First-principles data

SrMg2InSn (space group I4mm) / PET-MAD-S 1.6 (machine-learned potential) / bulk modulus: 38 GPa
Au1 Pd4 W1 (space group Pmmm, orthorhombic) / EAM (force field) / bulk modulus: 180 GPa
ordered Cd0.2Hg0.8Se0.3S0.5Te0.2 (space group C2, monoclinic) / Stillinger-Weber (force field) / bulk modulus: 56 GPa
In2 Ni4 Sr1 (space group I4/mcm, tetragonal) / MACE-MPA-0 (machine-learned potential) / bulk modulus: 71 GPa
Cr1 S6 Ta2 (space group C2/m, monoclinic) / rVV10 / bulk modulus: 42 GPa
Ag3 Au1 Sb4 Te4 (space group Cm, monoclinic) / r²SCAN / bulk modulus: 29 GPa
ZrTi3Ni4Ge4 (space group P-43m) / MACE-MPA-0+D3(BJ) (machine-learned potential) / bulk modulus: 154 GPa
Hf3TiV2Ta4C10 (space group Pm) / MACE-MPA-0 (machine-learned potential) / bulk modulus: 308 GPa
TaPtIn (space group F-43m) / PET-OMat-S (machine-learned potential) / bulk modulus: 156 GPa
Ir4 Ni1 W5 (space group P4/mmm, tetragonal) / PBEsol / bulk modulus: 346 GPa
Cu2 N1 P1 Zr6 (space group C2/m, monoclinic) / PBEsol / bulk modulus: 136 GPa
Al3 As1 N2 (space group Cmc21, orthorhombic) / r²SCAN / bulk modulus: 150 GPa